Calculated properties

When a nitrogen interstitial defect in Ir in Fm-3m, no. 225 (minimum-energy position, CN = 4 (N–Ir), via dissociation of NH3 into dissolved N and free H2) is calculated with RPBE on rescaled r2SCAN geometries (remark: the same calculation in r2SCAN missed its lab check on heats of solution), the energy of solution ΔE_sol (ZPE not included) is 3.96 eV and the ZPE-corrected solution energy (ZPE from r2SCAN) is 3.60 eV.